Simulation summary

AuInSTe (R3m); PET-OMAD-S (machine-learned potential); Voigt–Reuss–Hill shear modulus 9.03 GPa; Young's modulus (Voigt–Reuss–Hill average) 25.42 GPa; elastic tensor component C11 83.12 GPa; elastic tensor component C12 56.05 GPa; elastic tensor component C13 23.18 GPa; elastic tensor component C33 59.68 GPa
rock-salt NbC (Fm-3m), constrained to the NbN lattice; MACE-MPA-0 (machine-learned potential); Voigt–Reuss–Hill shear modulus 195.3 GPa; Young's modulus (Voigt–Reuss–Hill average) 502.3 GPa; elastic tensor component C11 774.0 GPa; elastic tensor component C12 199.9 GPa; elastic tensor component C44 150.2 GPa; ν_H 0.286; vs experiment: unstrained NbC (B1, Fm-3m): shear modulus 188 GPa (300 K); unstrained NbC (Fm-3m): Young's modulus 580 GPa; unstrained NbC (cubic, Fm-3m): Poisson's ratio 0.22 (293 K); unstrained NbC (rock salt, Fm-3m): C11 620 GPa (single crystal), C12 200 GPa (single crystal), C44 150 GPa (single crystal)
hexagonal WO3 (P6/mmm); BLYP; Voigt–Reuss–Hill shear modulus 108.6 GPa; Young's modulus (Voigt–Reuss–Hill average) 268.9 GPa; elastic tensor component C11 362.5 GPa; elastic tensor component C12 81.75 GPa; elastic tensor component C13 32.16 GPa
NaSnP (P6_3mc); DFT (PBE); Voigt–Reuss–Hill shear modulus 18.02 GPa; Young's modulus (Voigt–Reuss–Hill average) 45.10 GPa; elastic tensor component C11 76.24 GPa; elastic tensor component C12 17.44 GPa; elastic tensor component C13 14.08 GPa